Task: estimate the r2SCAN+rVV10 result for Cu substituting for Ni (next to 5 Co, 4 Ni and 3 Pd) in Co4Pd3Ni3 [Cm] (1 in 9).
Answer: near-Fermi-level density of states (DOS, window half-width ≈ 0.4 eV) 0.943 states/eV per atom, spin polarization P close to the Fermi level -71.44 %, total magnetization of the cell 32.29 μ_B and largest atomic spin magnetic moment 2.114 μ_B

Q: What does r2SCAN give for Ba3Zn2Sn2Pb2 [Cm]?
A: The near-Fermi-level density of states (DOS, window half-width ≈ 0.4 eV) is 0.280 states/eV per atom and the formation energy referenced to the C2/m phases of Ba3Zn2Sn4 and Ba3Zn2Pb4 is 5.741 meV per atom.

Q: What does HISS give for a neutral Sn(i) center in Hf3MnSn2Zr3 [P31m] (27 atoms per supercell)?
A: The near-Fermi-level density of states (DOS, window half-width ≈ 0.4 eV) is 0.446 states/eV per atom.

Task: estimate the SOGGA result for a neutral H interstitial in L12 CrPd3 [Pm-3m] (32-atom cell).
Answer: near-Fermi-level density of states (DOS, window half-width ≈ 0.4 eV) 1.147 states/eV per atom, total magnetization of the cell 0.000 μ_B and largest atomic spin magnetic moment 3.059 μ_B